We ran r2SCAN+rVV10, against HSE06's band edges on a Co substitutional on Al in ordered AlSb0.75As0.25 (#215) and found that its defect's acceptor level, above the valence-band top is 0.30 eV and its defect's deepest level, from the nearer band edge is 0.30 eV.
We ran RPBE on CoMnGe (0001) (#186) and found that its adsorption energy of N by RPBE is 0.00 eV.